We ran HSE06 on r2SCAN+rVV10 geometries on cerium-doped Hf0.5Zr0.5O2 in the polar Pca2_1 phase, Ce on 12.5% of cation sites (clamped to the polar phase's (001) plane at +2% biaxial strain, in its own lowest orientation, one quasi-random Hf14Zr14Ce4O64 cell) (remark: not checked against measurements) and found that its energy difference from the polar Pca2_1 film, E − E_film(Pca2_1) is -12.3 meV per formula unit.
When HfO2 in the tetragonal P42/nmc structure with Y replacing 6.25% of the cations, charge-balanced by vacancies on 1.56% of the O sites (clamped to the polar phase's (111) plane at -1% biaxial strain, in its own lowest orientation, one quasi-random Hf30Y2O63 cell) is calculated with r2SCAN (remark: the same calculation in r2SCAN+rVV10 missed its lab check; the tetragonal cell is distorted, and is tetragonal only on average), the energy difference from the polar Pca2_1 film, E − E_film(Pca2_1) is 37.4 meV per formula unit.
When antipolar orthorhombic (Pbca) HfO2 with Sc on 6.25% of the cation sites and compensating vacancies on 1.56% of the O sites (clamped to the polar phase's (001) plane at +2% biaxial strain, in its own lowest orientation, one quasi-random Hf30Sc2O63 cell) is calculated with LDA (remark: not checked against measurements), the energy difference from the polar Pca2_1 film, E − E_film(Pca2_1) is -27.3 meV per formula unit.
We ran HSE06 on r2SCAN+rVV10 geometries on the nonpolar orthorhombic Pbcn polymorph of Hf0.5Zr0.5O2 at an Ti cation fraction of 12.5% (clamped to the polar phase's (001) plane at -2% biaxial strain, in its own lowest orientation, one quasi-random Hf14Zr14Ti4O64 cell) (remark: not checked against measurements) and found that its energy difference from the polar Pca2_1 film, E − E_film(Pca2_1) is -62.1 meV per formula unit.
When polar orthorhombic (Pca21) ZrO2 with Al on 12.5% of the cation sites and compensating vacancies on 3.12% of the O sites (clamped to the polar phase's (111) plane at +2% biaxial strain, in its own lowest orientation, one quasi-random Zr28Al4O62 cell) is calculated with PBEsol (remark: not checked against measurements; the polar phase is strongly distorted; the best-oriented polar phase is strongly distorted), the energy difference from the polar Pca2_1 film, E − E_film(Pca2_1) is -0.5 meV per formula unit.
We ran PBEsol on ZrO2 (polar orthorhombic, No. 29) doped with Al and Ta on 6.25% and 6.25% of the cation sites respectively (clamped to the polar phase's (001) plane at 0% biaxial strain, in its own lowest orientation, one quasi-random Zr28Al2Ta2O64 cell) (remark: not checked against measurements) and found that its energy difference from the polar Pca2_1 film, E − E_film(Pca2_1) is 0.0 meV per formula unit.
When Er-doped monoclinic HfO2 (P21/c) with Er on 6.25% of cation sites and charge-compensating vacancies on 1.56% of O sites (clamped to the polar phase's (001) plane at -2% biaxial strain, in its own lowest orientation, one quasi-random Hf30Er2O63 cell) is calculated with PBEsol (remark: not checked against measurements), the energy difference from the polar Pca2_1 film, E − E_film(Pca2_1) is -34.9 meV per formula unit.
When HfO2 in the tetragonal P42/nmc structure with La replacing 6.25% of the cations, charge-balanced by vacancies on 1.56% of the O sites (clamped to the polar phase's (111) plane at +1% biaxial strain, in its own lowest orientation, one quasi-random Hf30La2O63 cell) is calculated with r2SCAN+rVV10 (remark: this method missed its lab check; the tetragonal cell is distorted, and is tetragonal only on average), the energy difference from the polar Pca2_1 film, E − E_film(Pca2_1) is 26.0 meV per formula unit.
We ran r2SCAN+rVV10 on HfO2 in the tetragonal P42/nmc structure with Ca replacing 6.25% of the cations, charge-balanced by vacancies on 3.12% of the O sites (clamped to the polar phase's (111) plane at 0% biaxial strain, in its own lowest orientation, one quasi-random Hf30Ca2O62 cell) (remark: this method missed its lab check; the tetragonal cell is distorted, and is tetragonal only on average) and found that its energy difference from the polar Pca2_1 film, E − E_film(Pca2_1) is -11.5 meV per formula unit.
When Gd:HfO2 in the antipolar Pbca phase, 6.25 cation% Gd, with compensating V_O on 1.56% of O sites (clamped to the polar phase's (001) plane at +1% biaxial strain, in its own lowest orientation, one quasi-random Hf30Gd2O63 cell) is calculated with LDA (remark: not checked against measurements), the energy difference from the polar Pca2_1 film, E − E_film(Pca2_1) is -15.1 meV per formula unit.
When N-doped antipolar Pbca Hf0.5Zr0.5O2 (3.12% of anion sites) with charge-compensating vacancies on 1.56% of the O sites (clamped to the polar phase's (111) plane at -2% biaxial strain, in its own lowest orientation, one quasi-random Hf16Zr16O61N2 cell) is calculated with HSE06 on r2SCAN+rVV10 geometries (remark: not checked against measurements), the energy difference from the polar Pca2_1 film, E − E_film(Pca2_1) is -10.6 meV per formula unit.
When polar orthorhombic (Pca21) ZrO2 with Be on 3.12% of the cation sites and compensating vacancies on 1.56% of the O sites (clamped to the polar phase's (111) plane at -2% biaxial strain, in its own lowest orientation, one quasi-random Zr31BeO63 cell) is calculated with HSE06 on r2SCAN+rVV10 geometries (remark: not checked against measurements), the energy difference from the polar Pca2_1 film, E − E_film(Pca2_1) is 0.0 meV per formula unit.
When Ba-doped monoclinic Hf0.5Zr0.5O2 (P21/c) with Ba on 3.12% of cation sites and charge-compensating vacancies on 1.56% of O sites (clamped to the polar phase's (111) plane at +3% biaxial strain, in its own lowest orientation, one quasi-random Zr16Hf15BaO63 cell) is calculated with r2SCAN+rVV10 (remark: not checked against measurements), the energy difference from the polar Pca2_1 film, E − E_film(Pca2_1) is -42.2 meV per formula unit.
We ran HSE06 on r2SCAN+rVV10 geometries on antipolar orthorhombic Pbca HfO2 with cation fractions of 6.25% yttrium and 6.25% tantalum (clamped to the polar phase's (001) plane at 0% biaxial strain, in its own lowest orientation, one quasi-random Hf28Y2Ta2O64 cell) (remark: not checked against measurements) and found that its energy difference from the polar Pca2_1 film, E − E_film(Pca2_1) is -10.1 meV per formula unit.
We ran r2SCAN on calcium-doped Hf0.5Zr0.5O2 in the polar Pca2_1 phase, Ca on 6.25% of cation sites with compensating V_O on 3.12% of O sites (clamped to the polar phase's (111) plane at +2% biaxial strain, in its own lowest orientation, one quasi-random Hf15Zr15Ca2O62 cell) (remark: not checked against measurements) and found that its energy difference from the polar Pca2_1 film, E − E_film(Pca2_1) is 0.0 meV per formula unit.
When La-doped monoclinic HfO2 (P21/c) with La on 12.5% of cation sites and charge-compensating vacancies on 3.12% of O sites (clamped to the polar phase's (001) plane at -2% biaxial strain, in its own lowest orientation, one quasi-random Hf28La4O62 cell) is calculated with r2SCAN (remark: not checked against measurements; the polar phase is strongly distorted), the energy difference from the polar Pca2_1 film, E − E_film(Pca2_1) is -2.2 meV per formula unit.